Calculated properties

Calculations on CdPbSe2 (P4mm, no. 99) (under 2 GPa) with LDA yield an electronic DOS in a window of about ±0.2 eV centered on the Fermi energy of 0.209 states/eV per atom and an avg. Fermi velocity vF of 4.786 10⁵ m/s. With PBE, we obtain for rock-salt LaTe (Fm-3m) an electronic DOS in a window of about ±0.2 eV centered on the Fermi energy of 0.736 states/eV per atom, an avg. Fermi velocity vF of 6.061 10⁵ m/s, a shear modulus (VRH average) of 21.51 GPa, a Young's modulus (Voigt–Reuss–Hill average) of 57.14 GPa, an elastic stiffness constant C11 of 139.5 GPa and an elastic stiffness constant C12 of 13.30 GPa. With PBEsol, we obtain for In2GaAlSb4 (P3m1) an electronic DOS in a window of about ±0.2 eV centered on the Fermi energy of 0.027 states/eV per atom. With r2SCAN, we obtain for CuCd3 (Pm-3m, no. 221) an electronic DOS in a window of about ±0.2 eV centered on the Fermi energy of 0.297 states/eV per atom, an avg. Fermi velocity vF of 12.52 10⁵ m/s, a shear modulus (VRH average) of 15.75 GPa, a Young's modulus (Voigt–Reuss–Hill average) of 44.18 GPa, an elastic stiffness constant C11 of 94.56 GPa and an elastic stiffness constant C12 of 66.03 GPa.